Calculated properties

Compound	Space group	Case	Theory	Calculated Eg [eV]
SrPdF6	R-3m, #166	(11-20)-oriented surface, 10.9-Å-thick slab	PBEsol	1.63
MgLaYAl	F-43m, #216	-	PBEsol	0.00